Computed values

Calculations on a substitutional indium impurity at the titanium site in CaTiGeO5 (C2/c) (1/4 substitution) with DD-r²SCANH yield a theoretical largest eigenvalue gap in the neighborhood of the Fermi level of 3.934 eV, a theoretical electronic gap between occupied and empty levels of 0.797 eV, a net spin magnetic moment per cell of 1 μ_B and a highest spin moment of any atom of 0.338 μ_B.

With DFT-LDA, we obtain for CuZn2GaSe4 (R3m) an electronic DOS in a window of about ±0.4 eV centered on the Fermi energy of 0.205 states/eV per atom.

Calculations on ZrTaNb2 (P4/mmm) with r²SCAN+D3(BJ) yield an electronic DOS in a window of about ±0.4 eV centered on the Fermi energy of 1.401 states/eV per atom.

With DFT-LDA, we obtain for IrPTe (0 0 1) (P2_1/c) (12.1 Å slab) (remark: doubtful: it includes the strain energy of another functional's geometry) an E_surf of 1.2 J m⁻².

With MACE-MPA-0 (machine-learned potential), we obtain for Ta3W2Mo (P4/mmm) an elastic stiffness c44 of 65.18 GPa, a Hill-averaged Poisson ratio of 0.361, a longitudinal acoustic velocity (polycrystalline average) of 4.979 km s⁻¹, a polycrystalline transverse sound velocity of 2.323 km s⁻¹ and a θ_D from the mean sound velocity of 302.7 K.

Calculations on Cu3Ge (1 0 0) (I4/mmm) (11.0 Å slab) with HISS (remark: doubtful) yield an electronic DOS in a window of about ±0.2 eV centered on the Fermi energy of 0.180 states/eV per atom.

With HSE06 hybrid DFT, we obtain for YCuSi (11-20) (P-6m2) (16.3 Å slab) a work function Φ of 3.9 eV.

With HSE06 hybrid DFT, we obtain for HfN (10-10) (P6_3/mmc) (13.5 Å slab) (remark: doubtful: it includes the strain energy of another functional's geometry) an E_surf of 2.2 J m⁻².

With DFT (PBEsol), we obtain for a neutral Zr vacancy in Zr2Nb5C3 (R-3m) (40-atom cell) an electronic DOS in a window of about ±0.4 eV centered on the Fermi energy of 0.748 states/eV per atom.

With GAM, we obtain for CrTiSiN (11-20) (R3m) (8.7 Å slab) an electronic DOS in a window of about ±0.2 eV centered on the Fermi energy of 0.575 states/eV per atom, a spin polarisation of the electronic states near the Fermi level of 14.37 % and a highest spin moment of any atom of 3.332 μ_B.

Calculations on a neutral bismuth antisite on the silver site (4-fold site) in Ba2YAg3Bi4 (P-4m2) (30 atoms per supercell) with r²SCAN+SOC yield an electronic DOS in a window of about ±0.4 eV centered on the Fermi energy of 0.324 states/eV per atom.

With DFT (PBEsol), we obtain for a substitutional gallium impurity at the magnesium site in Ca2MgO3 (P-3m1) (1/4 substitution) a theoretical largest eigenvalue gap in the neighborhood of the Fermi level of 2.696 eV and a theoretical electronic gap between occupied and empty levels of 0.000 eV.

With DFT-LDA, we obtain for a nanosheet of CaCdI4 (C2/m) (2 ML) an E_vac − E_CBM of 4.4 eV.

Calculations on W3ReSe4Te4 (Imm2) with DFT-LDA (remark: doubtful: it includes the strain energy of another functional's geometry) yield an E_f of -0.2 eV/atom.

Calculations on Zr2Ti3Ge4 (0 1 0) (P2_1/c) (13.8 Å slab) with HSEsol yield a theoretical band gap of 0.0 eV.

Calculations on In5P4As (R-3m) with r2SCAN meta-GGA yield an average volume per atom of 21 A^3/atom.

With rSCAN, we obtain for a neutral H vacancy in Sc2CrH6 (Fm-3m) (36-atom cell) a theoretical largest eigenvalue gap in the neighborhood of the Fermi level of 0.538 eV and a theoretical electronic gap between occupied and empty levels of 0.538 eV.

Calculations on Pt3Au (1 1 0) (P4/mmm) (7.9 Å slab) with HSE06 hybrid DFT (remark: doubtful: it includes the strain energy of another functional's geometry) yield an E_surf of 1.7 J m⁻².

Calculations on Ca6NiSb2 (P-62m) with DFT (PBEsol) yield a K_0 of 39 GPa.

Calculations on a substitutional cobalt impurity at the chromium site in CrWN2 (Cm) (1/8 substitution) with r2SCAN meta-GGA yield an electronic DOS in a window of about ±0.4 eV centered on the Fermi energy of 0.318 states/eV per atom, a spin polarisation of the electronic states near the Fermi level of -3.25 %, a net spin magnetic moment per cell of 1.274 μ_B and a highest spin moment of any atom of 2.958 μ_B.

Calculations on the (001) surface of BaIrIn2 (Cmcm) (8.1 Å film) with DFT (PBEsol) yield an electronic DOS in a window of about ±0.2 eV centered on the Fermi energy of 0.610 states/eV per atom.

With r²SCAN+D3(BJ), we obtain for GaAl2PAs2 (Immm) an electronic DOS in a window of about ±0.2 eV centered on the Fermi energy of 0.378 states/eV per atom.

With r2SCAN meta-GGA, we obtain for a neutral copper monovacancy (site 1 of 2) in Cu3AlTe4 (I-42m) (32-atom cell, μ_i = μ_i(pure element)) a defect formation enthalpy ΔH_f of 1.0 eV.

Calculations on a neutral iron antisite on the nickel site in Fe2CoNi (Cm) (36-atom cell, μ_i = μ_i(pure element)) with r2SCAN meta-GGA yield a defect formation enthalpy ΔH_f of -0.2 eV.

Calculations on CuWO4 (0 0 1) (P2_1/c) (7.9 Å slab) with r2SCAN meta-GGA (remark: not the ground state) yield a highest spin moment of any atom of 0.683 μ_B.

With r2SCAN meta-GGA, we obtain for InGaAlAs3 (P3m1) a theoretical largest eigenvalue gap in the neighborhood of the Fermi level of 0.578 eV and a theoretical electronic gap between occupied and empty levels of 0.578 eV.

With MACE-MPA-0 (machine-learned potential), we obtain for Ba2SO5 (C2) an E_f of -1.8 eV/atom.

Calculations on Y6C2PS3 (0 1 0) (C2/m) (5.6 Å slab) with HSE06 hybrid DFT (remark: doubtful: it includes the strain energy of another functional's geometry) yield an E_surf of 2.0 J m⁻².

Calculations on CrAg8 (I4/mmm) with DFT (PBEsol) yield an electronic DOS in a window of about ±0.4 eV centered on the Fermi energy of 0.316 states/eV per atom and a highest spin moment of any atom of 3.859 μ_B.

Calculations on CaCuAuSiSe4 (C2) with DFT (PBEsol) (remark: doubtful: the gap is so narrow that the bands may be inverted) yield an electron band mass of 0.23 mₑ.

With PET-OMAD-S (machine-learned potential), we obtain for Ag3CuIn3 (P6_3/mmc) (remark: without LO-TO splitting) a highest-frequency Γ mode without LO–TO splitting of 187 cm-1.

Calculations on a neutral hydrogen monovacancy in Pd3TlH (Pm-3m) (40 atoms per supercell) with MGGAC yield an electronic DOS in a window of about ±0.4 eV centered on the Fermi energy of 0.226 states/eV per atom.